Computed values

According to HSE06+D3(BJ), Zr2SnS5Se in P3m1 (remark: without LO-TO splitting) has a highest phonon wavenumber at q = 0 (without LO–TO splitting) of 372 cm^-1.

According to HISS, CaYIr₄ in F4̄3m ((001) in-plane biaxial strain of +3%) has a lowest Γ-point phonon frequency excluding acoustic modes (imaginary reported as negative) of -59.87 cm^-1.